First-principles data

formula	symmetry	case	method	result	measured
RhRu2	C2/c	(001) surface plane, 8.5 Å thin film	DFT (LDA)	electronic DOS in a window of about ±0.2 eV centered on the Fermi energy 1.215 states/eV per atom	-
GaP (gallium phosphide)	R-3m	P_i^{×}, 28-atom cell, Ga-rich growth conditions	SevenNet-l3i5 (machine-learned potential)	defect formation energy 2.28 eV	-
NbTiCN	R3m	-	DFT-PBE	lattice parameter along the a axis 3.089 Å; c lattice constant 15.26 Å; density 6.592 g/cm³; avg. NN distance r_NN 2.165 Å; shortest interatomic distance d_min 2.135 Å	-
ordered Cd0.5Zn0.5Se	Pmc2_1	(010) surface plane, 21.6 Å thin film	HSE06@PBE	E_vac − E_VBM 6.15 eV	-
PbSi2Ge3	I-4m2	(100) surface plane, 8.2 Å thin film	DFT-PBE	avg. NN distance r_NN 2.541 Å; extent of the slab's atomic coordinates along the surface normal 6.618 Å; shortest interatomic distance d_min 2.416 Å	-
Sb4Se3Te3	Cm	sheet, 2 layers	HSE06@PBE	computed energy band gap 0.61 eV	bulk Sb2Se1.5Te1.5 (alloy): optical gap 0.09 eV (optical properties)
Cu2FeSnS4 (CFTS)	Fmm2	Sb_Sn, 1 in every 4 substituted	DFT-PBEsol	substitution energy E_sub 0.90 eV	-
211 MAX phase vanadium aluminum carbide	-	-	RPBE	electronic DOS in a window of about ±0.4 eV centered on the Fermi energy 0.547 states/eV per atom	-
HfGeO4 (hafnium germanate)	P2/c	-	DFT-PBEsol	computed energy band gap 3.57 eV	-
ScBS2O	Cc	-	DFT-PBE	polycrystalline transverse sound velocity 3.812 km/s; elastic-constant Debye temperature T_D 512.0 K	-
In4PAs2Sb	Pmm2	-	DFT-PBEsol	computed ε(lowest unoccupied) − ε(highest occupied) 0.000 eV	-
Mo3Ag	P2/m	neutral Mo-on-Ag antisite, 24-atom cell, Mo-rich	PET-MAD-S 1.6 (machine-learned potential)	defect formation energy 0.53 eV	-
TaMo3S8	P-6m2	Cl substituting for S (site 3 of 4), 1 in 24	r2SCAN+D3(BJ)	lattice parameter along the a axis 3.215 Å; c lattice constant 24.41 Å; mean distance between the dopant and its 3 nearest neighbours 2.500 Å; atomic volume change ΔΩ/Ω_0 -0.225 %	-
ZnGeCSe	R3m	(11-20) surface plane, 3.5 Å thin film	DFT-PBE	γ_surf 0.36 J/m²	-
NiS (nickel(II) sulfide)	P4_2/mmc	-	DFT-PBEsol	lattice parameter along the a axis 3.275 Å; c lattice constant 5.694 Å; density 4.934 g/cm³; avg. NN distance r_NN 2.170 Å; shortest interatomic distance d_min 2.170 Å	NiS (phase not stated): density 5500 kg/m³, or 5.5 g/cm³
ordered Cs0.5K0.5Br	-	slab cut parallel to the (11-20) plane, thickness ≈ 7 Å, Tl substituted for the outermost Cs	DFT-PBEsol	avg. NN distance r_NN 3.179 Å; separation of the outermost nuclei along the surface normal 4.272 Å; substituent–host nearest-neighbor distance in the film 3.180 Å	-